DFT results

In1 Ti3 (I4/mmm, #139), uniaxially strained by +1% along [001] by MACE-MPA-0 (machine-learned potential) => lowest optical phonon at the zone centre (negative if imaginary) 123.1 cm⁻¹
Co4 Ga3 Ge1 (P4/mmm, #123), uniaxially strained by +1% along [110] by HSE06 => calculated band gap 0.00 eV